{"formula": "Ti6Ge5", "sg": "Ibam, No. 72", "case": "neutral V_Ti, 8g (0, 0.31, 0.25), titanium-rich growth", "xc": "r2SCAN", "formation energy before geometry optimization [eV]": 2.36}
{"formula": "GaPdLa", "sg": "Pnma, No. 62", "case": "neutral V_Ga, Ga-rich conditions", "xc": "r2SCAN", "formation energy before geometry optimization [eV]": 1.96, "ΔM_tot [μB]": 0.0}
{"formula": "In4Rh2Zr5", "sg": "Pbam, No. 55", "case": "neutral V_In, 4h site at (0.2, 0.57, 0.5), In-rich conditions", "xc": "r2SCAN", "remark": "ends as Rh on In's site beside a vacancy of Rh", "formation energy before geometry optimization [eV]": 2.61, "ΔM_tot [μB]": 0.0}
{"formula": "Ni2In3", "sg": "P-3m1", "case": "neutral Ni vacancy, Ni-rich", "xc": "r2SCAN", "formation energy before geometry optimization [eV]": 0.63, "ΔM_tot [μB]": 0.0}
{"formula": "Al4SbAs3", "sg": "P-43m, No. 215", "case": "neutral V_Al, Al-rich conditions", "xc": "r2SCAN+rVV10", "formation energy before geometry optimization [eV]": 4.34}
{"formula": "strontium dodecaaluminate", "sg": "P63/mmc, No. 194", "case": "neutral V_O, 4e site (0, 0, 0.15), under O-rich conditions", "xc": "r2SCAN", "formation energy before geometry optimization [eV]": 7.40, "ΔM_tot [μB]": 0.0}
{"formula": "monoclinic aluminum orthoniobate", "case": "neutral V_Nb, Nb-rich conditions", "xc": "r2SCAN", "formation energy before geometry optimization [eV]": 17.95, "ΔM_tot [μB]": 1}
{"formula": "PtYGe2", "sg": "Immm, No. 71", "case": "neutral V_Y, Y-rich chemical potentials, position 4i, (x, y, z) = (0, 0, 0.2)", "xc": "r2SCAN", "formation energy before geometry optimization [eV]": 3.65, "ΔM_tot [μB]": 0.0}
{"formula": "Hf5TaC6", "sg": "C2/m", "case": "neutral C vacancy, site 8j at 0.25 0.34 0.75, C-rich", "xc": "r2SCAN", "formation energy before geometry optimization [eV]": 2.06, "ΔM_tot [μB]": 0.0}
{"formula": "weberite-type La3TaO7", "sg": "Cmcm", "case": "neutral O vacancy, site 16h at 0.12 0.32 0.53, O-rich", "xc": "r2SCAN", "formation energy before geometry optimization [eV]": 6.90, "ΔM_tot [μB]": 0.0}
{"formula": "Sr4Zr4O11", "sg": "Pm", "case": "neutral O vacancy, site 1a at 0.57 0 0.95, O-rich", "xc": "r2SCAN", "formation energy before geometry optimization [eV]": 6.56, "ΔM_tot [μB]": 0.0}
{"formula": "Ir3Cr", "sg": "Pm-3m, No. 221", "case": "neutral V_Ir, Ir-rich conditions", "xc": "r2SCAN", "formation energy before geometry optimization [eV]": 2.84, "ΔM_tot [μB]": 0.9}
{"formula": "CdMgSi2P4", "sg": "I-4, No. 82", "case": "neutral V_Cd, Cd-rich conditions", "xc": "r2SCAN", "formation energy before geometry optimization [eV]": 3.57, "ΔM_tot [μB]": 2}
{"formula": "Mo3RbTe3", "sg": "P63/m, No. 176", "case": "neutral V_Te, Te-rich conditions", "xc": "r2SCAN+rVV10", "formation energy before geometry optimization [eV]": 2.98, "ΔM_tot [μB]": 0.0}
{"formula": "AlGa2Zn9", "sg": "P4/mmm, No. 123", "case": "neutral V_Al, Al-rich conditions", "xc": "r2SCAN", "formation energy before geometry optimization [eV]": 0.53}
{"formula": "SnGe3", "sg": "P-4m2, No. 115", "case": "neutral V_Ge, 2g (0, 0.5, 0.27), germanium-rich growth", "xc": "r2SCAN", "formation energy before geometry optimization [eV]": 2.64}
{"formula": "Ba2HoRuO6", "sg": "Fm-3m", "case": "neutral Ho vacancy, Ho-rich", "xc": "r2SCAN", "formation energy before geometry optimization [eV]": 13.17}
{"formula": "zinc gallium oxide spinel", "case": "neutral V_O, O-rich conditions", "xc": "r2SCAN", "formation energy before geometry optimization [eV]": 5.53, "ΔM_tot [μB]": 0.0}
{"formula": "Rh3RuTi4", "sg": "P4/mmm, No. 123", "case": "neutral V_Ti, 2g (0, 0, 0.38), titanium-rich growth", "xc": "r2SCAN", "formation energy before geometry optimization [eV]": 1.64, "ΔM_tot [μB]": 0.0}
{"formula": "Na4CP2O7·2H2O", "sg": "P-4, No. 81", "case": "neutral V_P, P-rich conditions", "xc": "r2SCAN+rVV10", "formation energy before geometry optimization [eV]": 14.24, "ΔM_tot [μB]": 1}
{"formula": "RhBi2", "sg": "P21/c", "case": "neutral Bi vacancy, site 4e at 0.35 0.64 0.13, Bi-rich", "xc": "r2SCAN", "formation energy before geometry optimization [eV]": 2.66, "ΔM_tot [μB]": 0.0}
{"formula": "SnFe3Ge2", "sg": "P6/mmm, No. 191", "case": "neutral V_Sn, Sn-rich conditions", "xc": "r2SCAN", "formation energy before geometry optimization [eV]": 1.80, "ΔM_tot [μB]": 0.4}
{"formula": "NiCu3", "sg": "Pm-3m", "case": "neutral Ni vacancy, Ni-rich", "xc": "r2SCAN", "formation energy before geometry optimization [eV]": 1.06, "ΔM_tot [μB]": 0.0}
{"formula": "Au5Ca", "sg": "F-43m, No. 216", "case": "neutral V_Ca, Ca-rich conditions", "xc": "r2SCAN", "formation energy before geometry optimization [eV]": 3.42}